According to a dielectric-dependent hybrid+SOC, the β-(Al0.25Ga0.75)2O3/β-(Al0.375Ga0.625)2O3 interface grown on β-Ga2O3(010) has a conduction band discontinuity ΔE_c (positive if higher in β-(Al0.375Ga0.625)2O3) of 0.279 eV, a calculated energy gap of β-(Al0.25Ga0.75)2O3 of 5.440 eV and a calculated energy gap of β-(Al0.375Ga0.625)2O3 of 5.781 eV. According to HSE06+SOC, the InGaP (12.5% In)/Al0.25Ga0.75As0.0625P0.9375 interface grown on GaP(001) has a conduction band discontinuity ΔE_c (positive if higher in Al0.25Ga0.75As0.0625P0.9375) of -0.102 eV, a valence band discontinuity ΔE_v (positive if higher in In0.125Ga0.875P) of 0.157 eV, a calculated energy gap of In0.125Ga0.875P of 2.106 eV and a calculated energy gap of Al0.25Ga0.75As0.0625P0.9375 of 2.161 eV. According to a dielectric-dependent hybrid+SOC, KTa0.25Nb0.75O3/LaScO3 on NdScO3(001) (remark: this method failed a lab check: barrier for electrons) has a conduction band discontinuity ΔE_c (positive if higher in LaScO3) of 3.070 eV. According to HSE06+SOC, the InAlAs (50% In)/GaAsSb (56.25% Sb) interface grown on InP(001) has a conduction band discontinuity ΔE_c (positive if higher in GaAs0.4375Sb0.5625) of 0.008 eV, a valence band discontinuity ΔE_v (positive if higher in In0.5Al0.5As) of -0.744 eV, a calculated energy gap of In0.5Al0.5As of 1.429 eV and a calculated energy gap of GaAs0.4375Sb0.5625 of 0.693 eV. At the HSE06+SOC level, the InGaP (87.5% In)/InGaAs (37.5% In) interface grown on In0.875Ga0.125P(001) shows a conduction band discontinuity ΔE_c (positive if higher in In0.375Ga0.625As) of -0.281 eV, a valence band discontinuity ΔE_v (positive if higher in In0.875Ga0.125P) of -0.450 eV, a calculated energy gap of In0.875Ga0.125P of 1.446 eV and a calculated energy gap of In0.375Ga0.625As of 0.714 eV. According to a dielectric-dependent hybrid+SOC, PbTiO3/BiScO3 on PbTiO3(001) (remark: this method failed a lab check: barrier for electrons) has a conduction band discontinuity ΔE_c (positive if higher in BiScO3) of 1.138 eV. At the HSE06+SOC level, the ZnSSe (62.5% Se)/GaAsP (25% P) interface grown on GaAs(110) (remark: this method failed a lab check: barrier for electrons) shows a conduction band discontinuity ΔE_c (positive if higher in GaAs0.75P0.25) of 0.074 eV. According to a dielectric-dependent hybrid+SOC, the KTa0.75Nb0.25O3/SrZrO3 interface grown on PrScO3(001) (remark: this method failed a lab check: barrier for electrons) has a conduction band discontinuity ΔE_c (positive if higher in SrZrO3) of 2.063 eV. At the HSE06+SOC level, Ge/Si0.5625Ge0.4375 on Si0.5625Ge0.4375(001) shows a conduction band discontinuity ΔE_c (positive if higher in Si0.5625Ge0.4375) of -0.281 eV, a valence band discontinuity ΔE_v (positive if higher in Ge) of 0.590 eV, a calculated energy gap of Ge of 0.672 eV and a calculated energy gap of Si0.5625Ge0.4375 of 0.981 eV. At the HSE06+SOC level, Al0.5Ga0.5As0.5625Sb0.4375/In0.75Al0.25P on In0.75Al0.25P(110) shows a conduction band discontinuity ΔE_c (positive if higher in In0.75Al0.25P) of -0.218 eV, a valence band discontinuity ΔE_v (positive if higher in Al0.5Ga0.5As0.5625Sb0.4375) of 0.835 eV, a calculated energy gap of Al0.5Ga0.5As0.5625Sb0.4375 of 1.341 eV and a calculated energy gap of In0.75Al0.25P of 1.958 eV. According to HSE06+SOC, the InAlAs (50% In)/Al0.25Ga0.75As0.5Sb0.5 interface grown on InP(001) has a conduction band discontinuity ΔE_c (positive if higher in Al0.25Ga0.75As0.5Sb0.5) of 0.192 eV, a valence band discontinuity ΔE_v (positive if higher in In0.5Al0.5As) of -0.562 eV, a calculated energy gap of In0.5Al0.5As of 1.429 eV and a calculated energy gap of Al0.25Ga0.75As0.5Sb0.5 of 1.060 eV. According to HSE06+SOC, CdTe/Cd0.6875Mg0.3125Se0.125Te0.875 on CdTe(001) has a conduction band discontinuity ΔE_c (positive if higher in Cd0.6875Mg0.3125Se0.125Te0.875) of 0.113 eV, a valence band discontinuity ΔE_v (positive if higher in CdTe) of 0.199 eV, a calculated energy gap of CdTe of 1.266 eV and a calculated energy gap of Cd0.6875Mg0.3125Se0.125Te0.875 of 1.578 eV. According to HSE06+SOC, the In0.4375Ga0.5625As0.3125Sb0.6875/HgZnTe (25% Hg) interface grown on GaSb(110) (remark: this method failed a lab check: barrier for electrons) has a conduction band discontinuity ΔE_c (positive if higher in Hg0.25Zn0.75Te) of 0.590 eV. At the HSE06+SOC level, ZnS0.3125Se0.6875/MgS on GaAs(001) shows a conduction band discontinuity ΔE_c (positive if higher in MgS) of 0.557 eV, a valence band discontinuity ΔE_v (positive if higher in ZnS0.3125Se0.6875) of 1.523 eV, a calculated energy gap of ZnS0.3125Se0.6875 of 2.455 eV and a calculated energy gap of MgS of 4.534 eV. According to HSE06+SOC, the AlGaP (68.75% Al)/GaP interface grown on Al0.6875Ga0.3125P(001) has a conduction band discontinuity ΔE_c (positive if higher in GaP) of 0.365 eV, a valence band discontinuity ΔE_v (positive if higher in Al0.6875Ga0.3125P) of -0.430 eV, a calculated energy gap of Al0.6875Ga0.3125P of 2.237 eV and a calculated energy gap of GaP of 2.172 eV. At the HSE06+SOC level, the CdMgTe (75% Cd)/CdSTe (87.5% Te) interface grown on CdTe(001) shows a conduction band discontinuity ΔE_c (positive if higher in CdS0.125Te0.875) of -0.415 eV, a valence band discontinuity ΔE_v (positive if higher in Cd0.75Mg0.25Te) of -0.129 eV, a calculated energy gap of Cd0.75Mg0.25Te of 1.643 eV and a calculated energy gap of CdS0.125Te0.875 of 1.099 eV. At the HSE06+SOC level, the AlAsP (31.25% P)/GaAs interface grown on GaAs(001) shows a conduction band discontinuity ΔE_c (positive if higher in GaAs) of 0.062 eV, a valence band discontinuity ΔE_v (positive if higher in AlAs0.6875P0.3125) of -0.688 eV, a calculated energy gap of AlAs0.6875P0.3125 of 1.930 eV and a calculated energy gap of GaAs of 1.304 eV. According to HSE06+SOC, the CdSSe (87.5% Se)/InPSb (43.75% Sb) interface grown on GaSb(110) (remark: this method failed a lab check: barrier for electrons) has a conduction band discontinuity ΔE_c (positive if higher in InP0.5625Sb0.4375) of 0.205 eV. At the a dielectric-dependent hybrid+SOC level, the β-(Al0.125Ga0.875)2O3/β-Ga2O3 interface grown on β-In0.25Ga1.75O3(001) shows a conduction band discontinuity ΔE_c (positive if higher in β-Ga2O3) of -0.169 eV, a calculated energy gap of β-(Al0.125Ga0.875)2O3 of 4.956 eV and a calculated energy gap of β-Ga2O3 of 4.800 eV. According to a dielectric-dependent hybrid+SOC, the LaAl0.75Y0.25O3/YGa0.5In0.5O3 interface grown on YGa0.5In0.5O3(001) (remark: this method failed a lab check: barrier for electrons) has a conduction band discontinuity ΔE_c (positive if higher in YGa0.5In0.5O3) of -0.875 eV. According to HSE06+SOC, the GaSb/In0.8125Ga0.1875As0.8125Sb0.1875 interface grown on GaSb(001) has a conduction band discontinuity ΔE_c (positive if higher in In0.8125Ga0.1875As0.8125Sb0.1875) of -0.846 eV, a valence band discontinuity ΔE_v (positive if higher in GaSb) of 0.404 eV, a calculated energy gap of GaSb of 0.589 eV and a calculated energy gap of In0.8125Ga0.1875As0.8125Sb0.1875 of 0.148 eV. At the a dielectric-dependent hybrid+SOC level, the SrTiO3/BiAl0.25Sc0.75O3 interface grown on SrTiO3(001) (remark: this method failed a lab check: barrier for electrons) shows a conduction band discontinuity ΔE_c (positive if higher in BiAl0.25Sc0.75O3) of 0.686 eV. According to HSE06+SOC, the In0.6875Al0.3125As0.25P0.75/InP interface grown on InP(110) has a conduction band discontinuity ΔE_c (positive if higher in InP) of -0.218 eV, a valence band discontinuity ΔE_v (positive if higher in In0.6875Al0.3125As0.25P0.75) of 0.027 eV, a calculated energy gap of In0.6875Al0.3125As0.25P0.75 of 1.576 eV and a calculated energy gap of InP of 1.384 eV. According to a dielectric-dependent hybrid+SOC, the β-Ga2O3/β-(In0.125Ga0.875)2O3 interface grown on β-(In0.125Ga0.875)2O3(−201) has a conduction band discontinuity ΔE_c (positive if higher in β-(In0.125Ga0.875)2O3) of 0.011 eV, a calculated energy gap of β-Ga2O3 of 4.803 eV and a calculated energy gap of β-(In0.125Ga0.875)2O3 of 4.757 eV.